DFT results

Compound & System & Method & Remark & Result \\
\hline
antiparallel bilayer of PtSe2 on SnS2 in AbC CbA stacking & stacking notation starts at the bottom, capitals mark anions, common in-plane lattice imposed on the layers & rev-vdW-DF2 & not checked against measurements & electrostatic potential step (vacuum above minus below) -10.1 mV \\
bare C54-TiSi2(001) & bis(cyclopentadienyl)dimethylhafnium adsorbed, 1.57 nm² cell & transition-state theory on r²SCAN+rVV10 & not checked against measurements; a lower, reacted state exists; the slab has a lower form & Arrhenius activation energy of molecular desorption (250 °C) 1.36 eV; log10 of the prefactor of molecular desorption in s⁻¹ (250 °C) 17.8; log10 of the rate constant of molecular desorption in s⁻¹ (150 °C) 1.5; log10 of the rate constant of molecular desorption in s⁻¹ (250 °C) 4.7; log10 of the rate constant of molecular desorption in s⁻¹ (350 °C) 6.7; log10 of the rate constant of molecular desorption in s⁻¹ (450 °C) 8.2 \\
two-atom system of uncharged Se and Bi in free space & b = 0 trajectory on the lowest electronic state found, as a function of relative translational energy & scalar-relativistic LDA & not checked against measurements; lacks spin-orbit coupling, which matters here & distance of closest approach (at 1 eV) 1.886 Å; distance of closest approach (at 3 eV) 1.825 Å; distance of closest approach (at 10 eV) 1.682 Å; distance of closest approach (at 30 eV) 1.477 Å; distance of closest approach (at 100 eV) 1.202 Å \\
bare Mo(110) slab & C atom (bonded to 2 H, C and S) of intact adsorbed HexSH, adsorbed at an areal density of 0.89/nm² & r²SCAN ΔSCF on r²SCAN+rVV10 geometries & its lab check passed, but had no case like this; at best metastable, as a reacted form is lower & core-level C 1s binding energy (from the Fermi level, calibrated to one measured line) 285.18 eV \\